| Crystal | System | Functional | Remark | Result |
|---|---|---|---|---|
| amorphous phase of In-Ga-Zn-O with 2:3:1 cation stoichiometry | Ga atom (bonded to 4 O at 1.78 to 1.92 Å), no defects, quench #1 | r²SCAN with semicore states | such values missed their lab check; a learned potential made the glass | ⁷¹Ga quadrupole coupling constant (C_Q) 24.9 MHz |
| Au adatom on free-standing 1H-MoS₂ monolayer with a Mo monovacancy | at the site where it adsorbs | r²SCAN+rVV10 | - | Bader partial charge of gold 0.20 e; Hirshfeld-partitioned spin magnetization on Au 0.08 μ_B; net spin moment 1 μ_B; nearest-neighbour Au–S distance 2.36 Å; nearest-neighbour Au–Mo distance 3.02 Å |